DFT results

| Formula | Space group | Case | Method | Remark | Result |
|---|---|---|---|---|---|
| bare Ru(0001) | - | reaction NMe2* → MeN=CH2* + H* (ligand's decomposition on a metal; following HNMe2 → NMe2* + H), 1.01 nm² cell | r²SCAN+rVV10 | - | Bader partial charge of the reacting carbon atom at the transition state 0.21 e; Bader partial charge of the reacting nitrogen atom at the transition state -1.05 e; Bader partial charge of the reacting hydrogen atom at the transition state -0.01 e |
| H/Si(100)-(2×1) at 1 ML coverage (one H on each dimerized Si) | - | band of the antisymmetric Mo-Cl stretch of Cl bonded to Mo (the higher in wavenumber of 2 such; one mode per cell) at the reacting site after the step Si-H* + MoCl5 → Si-MoCl4* + HCl, 1.2 nm² cell | rev-vdW-DF2 | the product may have lower forms | mean bond length ⟨r⟩ of the stretching bonds 2.257 Å |
| amorphous InGaZnO4 of low density (5.53 g/cm³) | - | O atom (bonded to 1 In, 1 Ga and 1 Zn at 1.87 to 2.05 Å), defect-free, quenched sample 1 | r²SCAN with semicore states | such values missed their lab check; a learned potential made the glass | oxygen-17 quadrupolar coupling C_Q -2.30 MHz |
| amorphous Ga2O3 | - | O atom (bonded to 3 Ga; 2.72 Å from the defect) at an O vacancy holding two H (charge +2; as one H on metal and a hydroxyl; the missing O was bonded to 3 Ga; nearest metals Ga at 1.8 Å, Ga at 1.9 Å, Ga at 2.4 Å, Ga at 3.1 Å and Ga at 3.5 Å) | r2SCAN meta-GGA | not checked against measurements; a learned potential made the glass; without the cell's charged background, about 0.2 eV higher per unit of positive charge; with the core hole its sign may differ | initial-state O 1s core-level binding energy shift relative to the O average in the defect-free film 0.30 eV; O 1s binding energy shift without final-state effects, relative to the same atom in the absence of the defect 0.08 eV |
| the reaction ScCp3(g) + 5/2 [AlCl3]2(g) + 8 H2(g) → Al3Sc(s) + 2 AlCp(g) + CpH(g) + 15 HCl(g) | - | - | ωB97M(2) with measured sublimation enthalpies and rev-vdW-DF2's formation energy of the solid | the same calculation in ωB97M-V missed its lab check | ΔH<sub>rxn</sub>(298 K) 21.63 eV |
| monoclinic HfO2 | P21/c | vacancy of O, charge +1, spin 1/2, on the O site with 3 Hf at a mean 2.08 Å, about C1 symmetry, nucleus: O with 4 Hf at 2.11 to 2.29 Å, 6.03 Å from the atom with the most spin | HSE06 hybrid DFT | - | isotropic hyperfine parameter a for ¹⁷O -13.7 MHz; axial component of the ¹⁷O hyperfine tensor, (A∥ − A<sub>iso</sub>)/2 -1.48 MHz; eQV_zz/h at the ¹⁷O nucleus -1.07 MHz; η 0.51; net unpaired spin inside the atomic Voronoi polyhedron 0.010 electrons; integrated s spin density inside the atomic PAW sphere 0.002 electrons |
| α-cristobalite SiO<sub>2</sub>(101) slab terminated by single silanols at a coverage of 4.9 nm⁻² | - | MoO2Cl2 adsorbed on a full inhibitor layer of (dimethylamino)trimethylsilane (bound by SiMe3(NMe2) + H* → SiC3H9* + C2H7N; 2.5 per nm²), less one molecule per cell,, 1.63 nm² cell | transition-state theory on optB88-vdW//r²SCAN+rVV10 | not checked against measurements; with estimated vibrations | E<sub>a</sub>(molecular desorption, 400 °C) in the Arrhenius rate law 0.80 eV; log10 of the first-order rate constant for molecular desorption in s⁻¹ at 250 °C 10.4; log10 of the first-order rate constant for molecular desorption in s⁻¹ at 400 °C 12.1; log10 of the first-order rate constant for molecular desorption in s⁻¹ at 550 °C 13.2 |
| A-La<sub>2</sub>O<sub>3</sub> | - | vacancy-mediated Hf diffusion on the La sublattice, path: the lowest for long-range travel within one plane, charge -2 | DFT (PBEsol) | a rival form or path lies close; not checked against measurements | ΔP<sub>min</sub>, lowest principal value of the transition-state elastic dipole tensor less the orientational average of the ground-state one (P > 0 for expansion) 5.8 eV; intermediate principal value of the saddle-point elastic dipole tensor relative to the orientation-averaged ground state (positive = expansive) 8.6 eV; largest principal value of the saddle-point elastic dipole tensor relative to the orientationally averaged ground-state dipole tensor (positive for lattice expansion) 24.4 eV |
| Cu(111) with an adatom | - | reaction Cu(Me2amd)* → Cu(Me2amd)(g) (Me2amd = N,N'-dimethylacetamidinate) at the added Cu atom (originally bonded to 3 Cu), 1.37 nm² cell | RPBE//r²SCAN+rVV10 | not checked against measurements | energy change on desorption of the etch product 1.40 eV |
| HfF<sub>4</sub>(100) facet | - | reaction Hf* + 4 F* + 3 H(Me2amd)(g) → Hf vacancy + HfF(Me2amd)3(g) + 3 HF(g) (Me2amd = N,N'-dimethylacetamidinate) at a top Hf atom (originally bonded to 6 F), 1.52 nm² cell | RPBE//r²SCAN+rVV10 | r2SCAN+rVV10 missed its lab check on which materials etch | ΔE<sub>rxn</sub> per atom removed (overall reaction) 3.19 eV |
| transition state of the gas-phase protolysis Ni(CH2CHCH2)Cp + CH3OH → Ni(CH2CHCH2)(CH3O) + CpH | - | singlet path | ωB97X-D3(BJ) | - | unsigned imaginary frequency ν<sub>i</sub> 880 cm⁻¹; Hirshfeld partial charge summed over the first reactant's atoms 0.12 e |
| the gas-phase ligand exchange TaI5 + Al(CH3)3 → Ta(CH3)I4 + Al(CH3)2I | - | - | r²SCAN-D4//ωB97X-D3(BJ) | not checked against measurements | Δ<sub>r</sub>H(298 K) -33.8 kJ mol⁻¹ |
| bare m-WO<sub>3</sub>(001) surface | - | ordered monolayer of the phosphonic acid C8H19O3P (R-PO(OH)2 → RPO3H* + H*, R = octyl, H* on a surface anion) | rev-vdW-DF2 | not checked against measurements; a small difference, which magnifies errors; at one density or more, protons moved, so the layer isn't quite the equation's product | incremental reaction energy per added molecule (1.84 → 3.69 nm⁻², negative if exothermic) -2.4 eV |
| β-Si<sub>3</sub>N<sub>4</sub>(0001) surface with 6.0 NH<sub>2</sub> and 6.0 NH groups per nm² | - | surface N atom (bonded to H and Si, and to Si of the adsorbate; donating an H bond to N; level with the adsorbate-free surface's top heavy atom) beside the adsorbed product of the step N-H* + SiMe2(NMe2)2 → N-SiMe2(NMe2)* + HNMe2, coverage 0.67 per nm² | r²SCAN ΔSCF on r²SCAN+rVV10 geometries | its lab check passed, but had no case like this; the product may have lower forms | binding energy E<sub>b</sub> of the nitrogen 1s level with respect to the vacuum level of the surface without adsorbates (calibrated to one measured line) 401.14 eV; XPS chemical shift of N 1s from the substrate component 0.72 eV; N 1s CLS in the initial-state approximation, relative to the substrate peak 0.31 eV; relaxation contribution to the N 1s chemical shift with respect to the substrate peak 0.41 eV |
| pristine Pt(111) | - | reaction Hf(NMe2)4 → C8H23HfN4* + H* (by C-H scission; Hf(NMe2)4 = tetrakis(dimethylamido)hafnium) at a full inhibitor layer of acetylacetone (enol) (bound by Hacac → C5H7O2* + ½ H2; 2.4 per nm²), less one molecule per cell,, 1.67 nm² cell | optB88-vdW//r²SCAN+rVV10 | not checked against measurements | saddle-point energy relative to the isolated reactants -0.92 eV; activation barrier from the adsorbed state 0.43 eV; change in transition-state energy on inhibition, inhibited minus uninhibited, most favourable site on each surface 1.99 eV; ΔE<sub>rxn</sub> (separated reactants → adsorbed products) -1.49 eV |
| porous OSG (SiCOH) with CH3/Si = 2/3 (Si<sub>27</sub>C<sub>18</sub>O<sub>45</sub>H<sub>54</sub> cell) | - | one Kr atom, at one cell's bottleneck, centred 2.64 Å from the nearest atom of the undisturbed glass, closest contact Kr to H 2.87 Å | PBE0-D3(BJ) on r²SCAN+rVV10 geometries | not checked against measurements; the glass is a bond-switching model; a lower path may be missing; the top is approximate, as no saddle converged | permeation barrier (highest point on the lowest-barrier path through the glass, relative to the free gas) -0.16 eV; diffusion energy barrier ΔE<sub>diff</sub> (top of the easiest pathway through the glass, with the lowest-energy site as zero) 0.07 eV |